{"compound": "trigonal Mn₂I₃Br", "space_group": "P3m1", "method": "r2SCAN+U+rVV10 shifted to the HSE06 gap", "real part of the refractive index at 589 nm with the electric field perpendicular to c": 2.23, "refractive index n_c at 589 nm": 2.16}